DFT results

crystal; space group; method; average volume per atom [Å³ per atom]
ScIrGa5; P4/mmm; WC; 16.9
LiLu2AuO2Te2; P-4m2; DFT (LDA); 18.1